* cubic perovskite BaNbO3 [Pm-3m]: DFT (PBEsol) lowest zone-center optical phonon frequency (negative if imaginary) 129.3 cm⁻¹
* AgCuSrGeS<sub>3</sub>Se [P1], at 8 GPa: PET-OMAD-S (machine-learned potential) average volume per atom 19 Å³ per atom